DFT results

crystal, symmetry, system, functional, remark, result
tetragonal ordered In0.2Ga0.4Al0.4As, I-4m2, -, PBEsol, doubtful, mean electronic dielectric constant ε∞ 12.36; isotropically averaged refractive index n(λ → ∞) 3.515
monoclinic Y2ScCuAg2O6, C2, -, PBEsol, -, mean electronic dielectric constant ε∞ 5.444; isotropically averaged refractive index n(λ → ∞) 2.333
tetragonal K2GaCl5, I4mm, -, r2SCAN, -, mean electronic dielectric constant ε∞ 2.496; isotropically averaged refractive index n(λ → ∞) 1.580; optical birefringence (extraordinary minus ordinary) -0.057
orthorhombic ordered Al1.5Ga0.5CO, Fmm2, +1.6% uniaxial deformation along [010], PBEsol, doubtful, mean electronic dielectric constant ε∞ 5.901; isotropically averaged refractive index n(λ → ∞) 2.429
monoclinic lithium platinate, C2/m, -, AM05, -, mean electronic dielectric constant ε∞ 5.425; isotropically averaged refractive index n(λ → ∞) 2.329
CsBeSb, P-6m2, -, PBEsol, doubtful, mean electronic dielectric constant ε∞ 8.288; isotropically averaged refractive index n(λ → ∞) 2.879
monoclinic ordered Cs1.5K0.5AuP, Pm, -, PBEsol, doubtful, mean electronic dielectric constant ε∞ 7.441; isotropically averaged refractive index n(λ → ∞) 2.728
orthorhombic ordered Ga0.75Al0.25P0.25As0.75, Pmm2, -0.75% uniaxial deformation along [010], r2SCAN+D3(BJ), -, mean electronic dielectric constant ε∞ 10.09; isotropically averaged refractive index n(λ → ∞) 3.176